Calculated properties

At the HSE06 on r2SCAN+rVV10 geometries level, TiO$_2$ in the rutile structure with Sn occupying 7 of the Ti sites in 8 formula units (disorder modeled by one quasirandom supercell at zero stress) (remark: not checked against measurements) shows a relative energy vs. 0.125 rutile TiO$_2$ + 0.875 rutile SnO$_2$ of 39.9 meV per formula unit.